Calculations on methanethiol adsorbed on amorphous SiO2 with 4.1 OH per nm² (1.45 nm² cell, gas at 10 Pa) with transition-state theory on HSE06-D3(BJ)//r²SCAN+rVV10 (remark: not checked against measurements; one patch of a glass that a learned potential made; the slab has a lower form) yield a log10 of the equilibrium site occupancy (fraction of sites) by the intact molecule at 250 °C, neglecting reactions of -4.8.